Task: estimate the DFT (PBEsol) result for a neutral H vacancy in Cs3H2Br (P-3m1) (24-atom cell, from the pure elements).
Answer: formation energy E_f 0.8 eV

Q: What does r²SCAN+D3(BJ)+SOC give for a neutral H interstitial in Cd2HgSeTe2 (P3m1) (36-atom supercell, elemental reference states) (remark: doubtful: it includes the strain energy of another functional's geometry)?
A: The formation energy E_f is 1.5 eV.

Task: estimate the rev-vdW-DF2 result for a neutral Nb self-interstitial in hafnium niobium sulfide Hf3NbS8 (P-3m1) (36-atom supercell, elemental reference states) (remark: doubtful: it includes the strain energy of another functional's geometry).
Answer: formation energy E_f -1.4 eV

Q: What does PET-OMat-S (machine-learned potential) give for a neutral vacancy on the Si sublattice (site 3 of 4) in iridium rhodium silicide Ir3RhSi4 (Pm) (32-atom supercell, elemental reference states)?
A: The formation energy E_f is 3.1 eV.

Task: estimate the hybrid DFT (HSE06) result for a neutral Au-on-Pd antisite defect in ZrRhPdAu intermetallic (Pmmm) (32-atom supercell, elemental reference states) (remark: doubtful: it includes the strain energy of another functional's geometry).
Answer: formation energy E_f 1.5 eV

Q: What does BEEF-vdW give for a neutral vacancy on the Sc sublattice in Sc2NiAg intermetallic (P4/mmm) (32-atom supercell, elemental reference states) (remark: doubtful: it includes the strain energy of another functional's geometry)?
A: The formation energy E_f is 1.3 eV.

Q: What does r²SCAN+rVV10+SOC give for a neutral vacancy on the Te sublattice (site 2 of 4) in rhombohedral Ge4Sb2Te7 (52-atom supercell, elemental reference states) (remark: doubtful: it includes the strain energy of another functional's geometry)?
A: The formation energy E_f is 1.6 eV.

Q: What does DFT (PBEsol) give for a neutral vacancy on the In sublattice in Sr3PtIn3Sn2 intermetallic (P31m) (27-atom supercell, elemental reference states) (remark: doubtful)?
A: The formation energy E_f is 1.5 eV.